Computed values

the reactant complex (RC) for the ligand-exchange reaction BBr3 + Al(C2H5)3 → BBr2CH2CH3 + Al(C2H5)2Br in the gas phase (2S+1 = 1) was studied in ωB97M-V//ωB97X-D3(BJ) (remark: not checked against measurements), where its relative enthalpy at 298 K (vs. separated reactants) equals -29.6 kJ/mol.
gaseous SiH2(NEt2) (name: (diethylamido)dihydridosilicon) was studied in binary-encounter-Bethe (BEB) theory on G0W0 levels//ωB97X-D3(BJ) (remark: not checked against measurements), where its total electron impact ionisation cross-section at 50 eV equals 17.8 Å², its total electron impact ionisation cross-section at 70 eV equals 18.6 Å², its total electron impact ionisation cross-section at 100 eV equals 17.8 Å², its total electron impact ionisation cross-section at 200 eV equals 13.8 Å², its total electron impact ionisation cross-section at 500 eV equals 7.95 Å² and its total electron impact ionisation cross-section at 1000 eV equals 4.78 Å².
Within r2SCAN+rVV10//rev-vdW-DF2, SiH3CH3 adsorbed on a silicon-terminated C54 TiSi2(111) surface already carrying 4.4 CH3CH(CH3)O per square nanometer (slab area 1.36 × 10⁻¹⁴ cm² per cell) (remark: the same calculation in rev-vdW-DF2 missed its lab check on clean surfaces; the surface itself rearranges; the layer rearranges into a lower form than its reference; an adsorbed state may be short-lived; the search may have missed a lower arrangement of the layer; it binds differently on the clean surface) is found to have a change in E_ads with respect to the pristine surface (positive = less strongly bound) of 0.26 eV.
Within rev-vdW-DF2, a supported Nb_3 cluster on a single layer of MoTe2 (most stable configuration found, no reaction with the surface) (remark: the same calculation in r2SCAN+rVV10 missed its lab check; the program warned about an electronic state) is found to have an energy per atom relative to the bulk metal of 3.09 eV and an E_bind per atom, free-atom reference (positive = stable) of 4.26 eV.
Within PBEsol ΔSCF on HSE06 geometries, an O atom (bonded to 2 In at 2.15 to 2.17 Å and 2 Hf at 2.22 to 2.33 Å; 4.5 Å from the defect's centre; 0.8 Å into the amorphous In3GaZn2O8 from the interface) at an O vacancy (charge +2; 0.1 Å into the amorphous HfO2 from the interface) in a stack of amorphous HfO2 on amorphous In3GaZn2O8 (remark: atoms' shifts narrowly missed their lab check; one small model of the interface; includes a wider rearrangement of the stack; atoms move off their sites) is found to have a core-level shift (CLS) of O 1s from its mean binding energy inside the pristine (defect-free) amorphous In3GaZn2O8 of 0.20 eV, an O 1s initial-state shift with respect to the average binding energy in the interior of the amorphous In3GaZn2O8 without the defect of 0.30 eV and an O 1s final-state shift, referenced to the mean peak position in the interior of the pristine amorphous In3GaZn2O8 of -0.10 eV.
The reaction 1/2 O2(g) → O(surface) on O adsorbed on clean Au(111), coverage 3.4 nm⁻² (periodic surface cell, 0.87 nm² in area) was studied in rev-vdW-DF2//r2SCAN+rVV10 (remark: r2SCAN+rVV10 missed its lab check; a rebuilt layer, which a real surface needn't reach), where its mean differential reaction energy over the range from zero to this coverage equals -0.11 eV and its mean reaction energy between 1.1 nm⁻² and this coverage equals -0.10 eV.
A B atom (bonded to 3 C, and to O of the surface) of intact adsorbed BMe3 on amorphous HfO2 with 6.7 OH per nm² (coverage 0.84 per nm²) was studied in PBEsol ΔSCF on r2SCAN+rVV10 geometries (remark: not checked against measurements; one small patch, and a learned potential made the glass), where its core-level B 1s binding-energy shift (relative to B bonded to 3 C in gaseous BMe3) equals -3.03 eV.
Within ωB97X-D3(BJ), the saddle point for the gas-phase Ta(CH3O)5 + SiH2Cl2 → Ta(CH3O)4Cl + SiH2ClOCH3 ligand-exchange reaction (step 2 of 2 on the singlet surface) is found to have an imaginary frequency magnitude of 105 1/cm and a Hirshfeld fragment charge (first reactant) of 0.16 e.